Calculations on a lanthanum substitutional on yttrium in YRh2PtB (No. 10) (1 out of 6) with r2SCAN yield a density of states within about 0.4 eV of the Fermi energy of 0.140 states/eV per atom.
With HSEsol+SOC, we obtain for Ag8SbAsP (No. 5) a density of states within about 0.4 eV of the Fermi energy of 0.183 states/eV per atom.
With r2SCAN, we obtain for a neutral vacancy on the silver sublattice in NbAgIn2 (No. 123) (supercell size: 32 atoms) a density of states within about 0.4 eV of the Fermi energy of 0.331 states/eV per atom.
Calculations on a neutral boron interstitial defect in NbRh2Cu (No. 123) (supercell size: 32 atoms) with HSE06 yield a density of states within about 0.4 eV of the Fermi energy of 0.429 states/eV per atom.
With BEEF-vdW, we obtain for Fe13In3 (No. 38) a density of states within about 0.4 eV of the Fermi energy of 0.734 states/eV per atom, a spin polarization around the Fermi energy of -40.36 % and a largest on-site spin moment of 2.636 Bohr magnetons.
Calculations on a silicon substitutional on indium in Ba2Zn4InGe3 (No. 115) (1 out of 4) with HSE06 yield a density of states within about 0.4 eV of the Fermi energy of 0.224 states/eV per atom.
Calculations on Ag2Cu3 (No. 84) with HISS yield a density of states within about 0.4 eV of the Fermi energy of 0.225 states/eV per atom.
Calculations on a zirconium substitutional on niobium in C15 NbCr2 (1 out of 8) with PBEsol yield a density of states within about 0.4 eV of the Fermi energy of 1.063 states/eV per atom.
Calculations on Ta4V2C3 (No. 156) with HSE06 yield a density of states within about 0.4 eV of the Fermi energy of 0.270 states/eV per atom.
With LDA, we obtain for yttrium hexaboride (No. 221) a density of states within about 0.4 eV of the Fermi energy of 0.124 states/eV per atom.
Calculations on a neutral hydrogen interstitial defect in Nb3Pd (No. 223) (supercell size: 32 atoms) with HSE06 yield a density of states within about 0.4 eV of the Fermi energy of 0.815 states/eV per atom.
Calculations on a carbon substitutional on oxygen in La6Sn2NO (No. 225) (1 out of 4) with SOGGA (remark: doubtful) yield a density of states within about 0.4 eV of the Fermi energy of 0.698 states/eV per atom.